r2SCAN predicts that Zr₃CdN (Pmmm, #47) (on the lattice of MgZr3N) has a DOS within ~0.2 eV of E_F of 0.578 states/eV per atom, a Drude plasma energy ħω_p averaged over directions of 3.268 eV and a mean ρ_0 × λ over crystal directions of 19.32 10⁻¹⁶ Ω m².
rVV10 predicts that ZrSSe (C2/m, #12) (remark: without LO-TO splitting) has a highest phonon wavenumber at q = 0 (without LO–TO splitting) of 298 cm-1.
PBEsol gives Ca₂O₂Br₂Cl (Cm, #8) (remark: doubtful: the cell and its end members may not have kept one structure) a mixing enthalpy with respect to C2/m Ca₂O₂Cl₃ and C2/m Ca₂O₂Br₃ of -9.876 meV/atom.
LDA gives Ba₂As (I4/mmm, #139) (+3% biaxial strain in the (100) plane) a DOS within ~0.2 eV of E_F of 0.652 states/eV per atom.
mBEEF predicts that Au₂BaGe₂ (I4/mmm, #139) has an atomic volume of 22.6 Å³/atom.
HSE06+D3(BJ) predicts that La₄Se₃SAt₄ (Cm, #8) has a theoretical E_gap of 2.92 eV.
r2SCAN predicts that Mn2SiMoC4 (P3m1) has an atomic volume of 11.4 Å³/atom.
mTASK gives delafossite copper aluminum dioxide (R3̄m, #166) (-1% biaxial strain in the (11-20) plane) a theoretical E_gap of 2.75 eV.